DFT results

the gas-phase silylation Hf(N(CH3)2)4 + SiH4 → Hf(N(CH3)2)3(SiH3) + HN(CH3)2 / ωB97X-D3(BJ) / r(Hf–N) of the reacting bond in the first reactant: 2.05 Å / Hf-N Mayer BO (reacting bond, reactant 1): 1.04 / Hirshfeld atomic charge on hafnium in reactant 1: 0.70 e / length of the reacting H–Si bond in the second reactant: 1.48 Å / Mayer bond order (MBO) of the reactive H–Si bond in the second reactant: 0.96
product complex of the gas-phase reaction Hf(N(CH3)2)3Cp + SiH3NHSiH3 → Hf(N(SiH3)2)(N(CH3)2)2Cp + HN(CH3)2, singlet; second reactant: a molecular model of an imide bridge; surface modeled: silicon nitride / ωB97X-D3(BJ) / Hf–N separation for the bond that undergoes scission in the reaction: 2.56 Å / Mayer bond order (MBO) of the Hf–N bond cleaved during the reaction: 0.28 / H–N separation for the bond that undergoes scission in the reaction: 2.82 Å / Mayer bond order (MBO) of the H–N bond cleaved during the reaction: 0.00 / d(Hf–N) for the bond formed by the reaction: 2.16 Å / Mayer bond order for the hafnium–nitrogen bond established in the course of the reaction: 0.78
the gas-phase reaction Hf(N(CH3)2)3Cp + SiH(NH2)3 → HfH(N(CH3)2)2Cp + Si(NH2)3(N(CH3)2), second reactant: a molecular model of a hydride on nitride; surface modeled: silicon nitride / ωB97X-D3(BJ) / r(Hf–N) of the reacting bond in the first reactant: 2.05 Å / Hf-N Mayer BO (reacting bond, reactant 1): 1.04 / Hirshfeld atomic charge on hafnium in reactant 1: 0.63 e / length of the reacting Si–H bond in the second reactant: 1.49 Å / Mayer bond order (MBO) of the reactive Si–H bond in the second reactant: 0.95 / silicon partial charge in reactant 2 (Hirshfeld scheme): 0.42 e
the second intermediate in the aqueous cleavage of the Hf-N bond of Hf(OH)3-NH2 (a cluster model of the oxidised surface of a nitride of Hf) by H2O2 (keeping its O-O bond), 3 further explicit waters, etchant at 1 mol/L, a path on which the metal first binds the new group; at this point: with the bond whole and a new group other than water on the metal / B3LYP-D4/C-PCM / Hf–N(leaving group) distance: 2.401 Å
gaseous Hf(NMe2) / PBE0-D3(BJ) / Hf-N bond length (central atom to ligand): 1.968 Å / IAO atomic charge at the Hf centre: 0.22 e / Bader charge of the central Hf atom: 0.55 e
gaseous Hf(NMe2)(OH)3 / PBE0-D3(BJ) / Hf-N bond length (central atom to ligand): 2.021 Å / Hf-O bond length (central atom to ligand): 1.931 Å / IAO atomic charge at the Hf centre: 1.59 e / Bader charge of the central Hf atom: 2.65 e
aqueous Hf(NH2)3-NHHf(NH2)3, before any attack on the bond shown by the dash / B3LYP-D4/C-PCM / Hf–N(leaving group) distance: 2.068 Å
transition state of the gas-phase reaction Hf(N(CH3)2)4 + cyclo[CH2SiH2CH2SiH2] → Hf(CH2SiH2CH2SiH2N(CH3)2)(N(CH3)2)3, singlet path; second reactant: a molecular model of a carbosilane ring of two Si; surface modeled: a low-k organosilicate / ωB97X-D3(BJ) (remark: another of the model's groups binds in the highest saddle, which may lie too low) / length of the Hf-N bond being cleaved: 2.31 Å / bond order (Mayer) of the Hf–N bond undergoing cleavage: 0.40 / length of the Si-C bond being cleaved: 2.14 Å / bond order (Mayer) of the Si–C bond undergoing cleavage: 0.66 / Hf···C separation in the nascent bond: 2.57 Å / Mayer bond index for the forming Hf-C bond: 0.35
gas-phase reaction HfCl4 + SiH3NHSiH3 → Hf(N(SiH3)2)Cl3 + HCl, second reactant: a molecular model of an imide bridge; surface modeled: silicon nitride / ωB97X-D3(BJ) / d(Hf–N) of the new bond in the first product: 2.01 Å / MBO(Hf–N) for the new bond in the first product: 1.04 / Hirshfeld stockholder charge on the first product's hafnium atom: 0.66 e / H-Cl bond length in the second product (bond formed by the reaction): 1.28 Å / Mayer bond order of the new H-Cl bond in the second product: 0.99
protolytic elimination of HF from HfF<sub>4</sub> + N<sub>2</sub>H<sub>4</sub> to form Hf(NH<sub>2</sub>NH)F<sub>3</sub> in the gas phase / ωB97X-D3(BJ) / d(Hf–N) of the new bond in the first product: 2.03 Å / MBO(Hf–N) for the new bond in the first product: 1.26 / Hirshfeld stockholder charge on the first product's hafnium atom: 0.89 e / H-F bond length in the second product (bond formed by the reaction): 0.93 Å / Mayer bond order of the new H-F bond in the second product: 0.97
the first transition state in the aqueous cleavage of the Hf-N bond of Hf(OH)3-NHHf(OH)3 (a cluster model of the oxidised surface of a nitride of Hf) by H2O2 (keeping its O-O bond), 3 further explicit waters, etchant at 1 mol/L, a path on which the metal first binds the new group; at this point: Hf-O forms and H transfer / B3LYP-D4/C-PCM / Hf–N(leaving group) distance: 2.251 Å / imag. freq. (abs. value): 120 1/cm / interatomic distance r(Hf-O) for the developing bond: 3.238 Å / forming bond–leaving group bond angle: 69 °